First-principles data

Within r2SCAN+U+rVV10, murdochite-type Ni<sub>6</sub>MnO<sub>8</sub> (space group Fm-3m, No. 225) (remark: the magnetic order is undecided) is found to have a highest magnetic moment on any atom of 2.66 Bohr magnetons, a μ_0M_s of 0.24 T and an energy advantage of parallel spin alignment over the best alternative arrangement of -96 meV per magnetic atom.
Within DFT-r2SCAN, Sc3FeGe3 (space group C2/m) is found to have a highest magnetic moment on any atom of 2.27 Bohr magnetons, a μ_0M_s of 0.00 T, an absolute DOS spin polarization at E<sub>F</sub> of 0.00 % and an energy advantage of parallel spin alignment over the best alternative arrangement of -44 meV per magnetic atom.
Within DFT-r2SCAN, the (01-1) CoZr<sub>15</sub>O<sub>32</sub> surface (space group P1, No. 1) is found to have a γ<sub>surf</sub> of 1.41 J m⁻².
Within DFT-r2SCAN, the (021) surface of Fe5Ga3Ge2 (space group Cmcm) is found to have a γ<sub>surf</sub> of 1.42 J m⁻².
Ga<sub>18</sub>O<sub>18</sub>(AsO<sub>4</sub>)<sub>5</sub>(PO<sub>4</sub>) (space group P1, No. 1) was studied in r2SCANh, where its calculated VBM–CBM gap equals 4.57 eV.
An interstitial C atom in PdGe<sub>64</sub> (space group R-3m, No. 166) was studied in the study of a defect (r2SCAN, against HSE06's band edges), where its formation energy of the defect with the Fermi level at mid-gap, under growth conditions that favour it equals 3.86 eV and its interstitial formation energy at mid-gap (elemental reference) equals 3.86 eV.
La<sub>2</sub>Fe<sub>2</sub>P<sub>2</sub>N (space group C2/m, No. 12) was studied in DFT-r2SCAN, where its volume per atom equals 17.5 A^3/atom.
Th2Sb3Se (space group P4mm) was studied in r2SCAN+rVV10, where its modulus of elasticity in shear equals 43 GPa and its Young's modulus E equals 110 GPa.
AlSiTe (space group R-3m) was studied in G0W0 from r2SCAN (with r2SCAN's spin-orbit coupling added), where its calculated smallest direct gap from G0W0 with spin-orbit coupling equals 2.11 eV and its calculated minimum direct gap minus fundamental gap from G0W0 with spin-orbit coupling equals 0.37 eV.
Within DFT-r2SCAN, NbRhP (space group Pnma, No. 62) is found to have a modulus of elasticity in shear of 90 GPa and a Young's modulus E of 241 GPa.
GeW<sub>7</sub>S<sub>16</sub> (space group P-6m2, No. 187) was studied in HSE06+D3, where its enthalpy of formation equals -0.68 eV atom⁻¹.
gadolinium gallium garnet (Gd<sub>3</sub>Ga<sub>5</sub>O<sub>12</sub>) was studied in DFT-HSE06, where its enthalpy of formation equals -2.62 eV atom⁻¹.
Within DD-RSH-CAM with spin-orbit coupling, MgZn<sub>4</sub>O<sub>5</sub> (space group Cmc2<sub>1</sub>, No. 36) is found to have a calculated energy by which the lowest direct gap exceeds the band gap with the DD-RSH-CAM functional of 0.00 eV.
CdGa4P4S (space group R3m) was studied in HSE06+D3, where its net spin moment equals 0.00 μB/atom.
Within DFT-HSE06, CuGeAsTe (space group Pca2<sub>1</sub>, No. 29) is found to have a calculated VBM–CBM gap of 0.37 eV.
Ho<sub>4</sub>Ga<sub>3</sub>Ge (space group Pmm2, No. 25) was studied in DFT-r2SCAN, where its ρ equals 8.53 g/cm³, its energy relative to competing phases equals -1 meV per atom and its total DOS at the Fermi energy equals 0.52 per eV per atom.
Within HSE06 (on a learned potential's structures, which DFT didn't relax again where its forces were small, with any size correction from that potential's own relaxations, and in HSE06's lattice), NiMnSiO<sub>4</sub> (space group Pnma, No. 62) (remark: here with no correction for the supercell's size) is found to have a HSE06-calculated migration energy E<sub>m</sub> of Cu_i along the easiest route of 0.668 eV.
Within DFT-r2SCAN, MnPd<sub>14</sub>Sb (space group P4/mmm, No. 123) is found to have an enthalpy of formation of -0.21 eV atom⁻¹.
Within r2SCAN+rVV10, LiCuAl2Te4 (space group I-4) is found to have a modulus of elasticity in shear of 20 GPa and a Young's modulus E of 52 GPa.
Ca<sub>2</sub>Ti<sub>3</sub>O<sub>8</sub> (space group C2/m, No. 12) was studied in DD-RSH-CAM, where its calculated energy by which the lowest direct gap exceeds the band gap with the DD-RSH-CAM functional equals 0.21 eV.
Within r2SCAN, against HSE06's band edges, Na replacing Al in InAl<sub>3</sub>As<sub>4</sub> (space group P-43m, No. 215) is found to have a distance of the deepest charge transition level from the closer band edge of 0.92 eV.
Within r2SCAN+rVV10, Ta<sub>2</sub>MnAl<sub>3</sub> (space group R-3m, No. 166) is found to have a calculated VBM–CBM gap of 0.00 eV.
Within r2SCAN+rVV10, Er<sub>5</sub>In<sub>2</sub>Sb<sub>2</sub> (space group Cmce, No. 64) is found to have a volume per atom of 27.1 A^3/atom.
Sr<sub>2</sub>AuSb (space group Fm-3m, No. 225) was studied in G0W0 from r2SCAN (with r2SCAN's spin-orbit coupling added), where its calculated smallest direct gap from G0W0 with spin-orbit coupling equals 0.80 eV and its calculated minimum direct gap minus fundamental gap from G0W0 with spin-orbit coupling equals 0.00 eV.